Calculated properties

Task: estimate the rev-vdW-DF2 result for the reaction Ti(HN(CH3)2)(N(CH3)2)N* → Ti(N(CH3)2)N* + HN(CH3)2* on N/Ti-terminated TiN(100).
Answer: Ti-N distance in the transition state (breaking bond) 3.75 Å, magnitude of the transition state's imaginary frequency (rigid slab) 45 cm-1, net Bader charge on the adsorbate in the transition state -0.30 e and zero-point correction to the forward barrier -0.06 eV